Computed values

According to PBEsol, Pd$_{2}$SrRaO$_{6}$ in P3m1 (remark: doubtful: the cell and its end members may not have kept one structure) has a formation energy referenced to the P63mc phases of RaPdO$_{3}$ and SrPdO$_{3}$ of 14.40 meV/atom.
According to PBEsol, SnPtTi$_{6}$ in Pm$\bar{3}$ has a bulk modulus B of 145 GPa.
At the optB88-vdW level, RuCaO$_{4}$ in I4$_{1}$/a (-0.5% isotropic strain within the (001) plane) shows a magnetic moment per atom of 0.00 μ_B/atom.
At the HSE06 level, Pb$_{2}$AgBr$_{5}$ in C2/c shows a calculated E$_{gap}$ of 3.03 eV.
According to HLE17, GaBrCl2 in P1 has a calculated E$_{gap}$ of 3.57 eV.
According to N12, RhSrGe$_{3}$ in I4mm has a density of states within about 0.2 eV of the Fermi energy of 0.348 states/eV per atom.
At the PBEsol+DMFT level, Tc$_{2}$As$_{3}$P$_{5}$ in P1 shows a maximum PM-phase persistent d-shell moment of 0.062 μ_B and a highest instantaneous on-site magnetic moment of the d electrons of 1.566 μ_B.
At the PBEsol level, RhV$_{2}$C in R$\bar{3}$m shows a V/N of 11.2 Å3/atom.